DFT results

At the r2SCAN on r2SCAN+rVV10 geometries level, the reaction Ge-Se + HF → Ge-F + H-Se of one molecule with one Ge-Se bond in a-GeSe (for a single 2.37 Å bond selected for its low transition-state energy, attacked Ge coordinated by 2 Se and 2 Ge, leaving Se by 2 Ge, Ge–Se–Ge angle 113°) (remark: barely checked against measurements; a learned potential made the glass; other bonds change too; probably about 0.2 eV too low, to judge by coupled cluster on molecules; the highest of 2 saddles; the attacked bond doesn't fully break) shows a transition-state energy relative to the gas-phase molecule and pristine glass of 0.35 eV and a transition-state energy above the molecule's lowest state beside the bond of 0.57 eV.